3R-MoSSe in R3m, rhombohedral was studied in HSE06@PBE, where its computed direct gap E_g,dir equals 2.207 eV.
Cs2TiF6 in P-3m1 (+0.75% biaxial strain in the (0001) plane) was studied in PBE0, where its computed direct gap E_g,dir equals 7.954 eV.
A sheet of InBiSnSe4 was studied in HSE03, where its computed direct gap E_g,dir equals 1.274 eV.
P2TeO8 in Pnnm was studied in r2SCAN, where its computed direct gap E_g,dir equals 0.369 eV.
monoclinic GaIn3N4 in Pm, monoclinic (lattice fixed to that of In3AlN4) was studied in PBEsol (remark: doubtful: the gap is so narrow that the bands may be crossed or inverted), where its computed direct gap E_g,dir equals 0.126 eV.
Within PBEsol, monoclinic GeSi5N8 in Pm, monoclinic (+3% (001) biaxial strain) is found to have a computed direct gap E_g,dir of 3.748 eV.
Within r2SCAN, Li6SiWS8 in P-42m (remark: doubtful: the gap is so narrow that the bands may be crossed or inverted) is found to have a computed direct gap E_g,dir of 0.450 eV.
A sheet of InGaTe2 was studied in r2SCAN, where its computed direct gap E_g,dir equals 1.820 eV.